Calculated properties

When the (010) surface of ScRh6Ga5 [Cmmm] (19.2 Å film) is calculated with HISS, the work function is 4.97 eV.
We ran DFT-r2SCAN on a (110) slab of Ba3Zn4Ge2 (barium zinc germanide) [No. 12] (4.1 Å slab) and found that its work function is 1.64 eV.
When a two-dimensional crystal of niobium disulfide (NbS2) is calculated with DFT-HSE06 (remark: doubtful: this k-mesh is coarse for a metal), the work function is 5.27 eV.
We ran DFT-r2SCAN on a film, in (0001) orientation, of Ag4Cu intermetallic (parent-cubic {111} orientation, thickness of about 11 Å, with replacement of the outermost silver by gold) (remark: doubtful) and found that its work function is 4.90 eV.
We ran MS-PBEl on a (110) film of ScAu (about 14 Å thick) and found that its work function is 3.57 eV.
When the (11-20) surface of CaYPt4Sn2 [P-6m2] (11.3 Å film) is calculated with HISS, the work function is 4.02 eV.
When a (110) slab of Au2Al intermetallic [No. 225] (17.0 Å slab) is calculated with DFT-HSE06 (remark: doubtful), the work function is 4.56 eV.
We ran HSEsol on a (11-20) slab of Y3Se2 (yttrium selenide) [No. 167] (13.7 Å slab) and found that its work function is 2.63 eV.
When the (101) surface of Ti3Bi [I4/mcm] (11.8 Å film) is calculated with r²SCAN+D3(BJ)+SOC, the work function is 3.95 eV.
We ran AM05 on the (100) surface of Sc2HfGe2 [P4/mbm] (7.1 Å film) and found that its work function is 3.07 eV.
When the (101) surface of Ti4VBi2 [I4/mcm] (11.4 Å film) is calculated with DFT-PBEsol, the work function is 3.85 eV.
When a (10-10) slab of CrPdP (chromium palladium phosphide) [No. 189] (21.9 Å slab) is calculated with DFT-PBEsol, the work function is 4.36 eV.
When a (110) slab of MgSc5Ni4 intermetallic [No. 123] (6.7 Å slab) is calculated with DFT-HSE06, the work function is 3.49 eV.
We ran DFT-PBEsol on a (100) slab of YFeGe (yttrium iron germanide) [No. 139] (8.0 Å slab) and found that its work function is 3.65 eV.
We ran DFT-HSE06 on a (101) slab of Ta4FeZn intermetallic [No. 124] (7.8 Å slab) and found that its work function is 4.37 eV.
We ran DFT-r2SCAN on a (10-10) slab of Cu5In intermetallic [No. 189] (4.0 Å slab) and found that its work function is 4.32 eV.
When a (010) film of AuSn4 (about 12 Å thick, with Ge for the outermost Sn) is calculated with DFT-PBEsol, the work function is 4.33 eV.
When a (100) slab of Hf3Sb (hafnium antimonide) [No. 82] (11.1 Å slab) is calculated with DFT-HSE06, the work function is 3.54 eV.
When a (100) slab of SrPtZn intermetallic [No. 129] (8.7 Å slab) is calculated with r²SCAN+SOC, the work function is 3.13 eV.
When the (010) surface of AlSb [Cm] (4.8 Å film) is calculated with DFT-HSE06, the work function is 3.83 eV. Experiment gives AlSb (zincblende, F-43m) a work function of 4.86 eV.
We ran DFT-PBEsol on a film, in (11-20) orientation, of NiCuAl3 intermetallic (ca. 8 Å thick, outermost aluminum exchanged for indium) and found that its work function is 4.22 eV.
When a (100) slab of RbK2OsO4 (rubidium potassium osmium oxide) [No. 119] (12.7 Å slab) is calculated with WC, the work function is 3.01 eV.
When Ta2NbSiC4(11-20) surface [No. 156] (6.6 Å slab) is calculated with DFT-PBEsol, the work function is 4.09 eV.
When a (101) slab of Ca3La4 intermetallic [No. 139] (11.1 Å slab) is calculated with DFT-PBEsol, the work function is 2.90 eV.
When a (110) slab of HfNbN2 (hafnium niobium nitride) [No. 57] (8.0 Å slab) is calculated with vdW-DF, the work function is 3.13 eV.
We ran DFT-r2SCAN on the (101) surface of Ca4PtAu [P4/mmm] (12.1 Å film) and found that its work function is 2.73 eV.
We ran WC on the (10-11) surface of Li3In2 [R-3m] (11.7 Å film) and found that its work function is 3.35 eV.
We ran PBEsol+SOC on a (100) slab of NdCo2B2 (neodymium cobalt boride) [No. 139] (3.5 Å slab) and found that its work function is 3.04 eV.
We ran DFT-PBEsol on a (100) slab of CaAuGa intermetallic [No. 44] (9.0 Å slab) and found that its work function is 3.62 eV.
When a (001) slab of RuNbO4 (ruthenium niobium oxide) [No. 113] (11.5 Å slab) is calculated with DFT-PBEsol, the work function is 4.07 eV.
We ran LDA+SOC on the (110) surface of Fe2Co [I4/mmm] (4.0 Å film) and found that its work function is 5.07 eV.
We ran DFT-PBEsol on a (010) slab of WVO4 (tungsten vanadium oxide) [No. 60] (11.0 Å slab) (remark: not the ground state; doubtful) and found that its work function is 5.19 eV.